First-principles data

Q: What does r2SCAN+rVV10 give for Ca3MgNi2 (C2/m)?
A: The states at the Fermi level is 0.60 per eV per atom.

Q: What does r2SCAN give for Pt$_{4}$Rh$_{2}$Sb (#12)?
A: The states at Fermi level with spin-orbit coupling is 0.99 per eV per atom.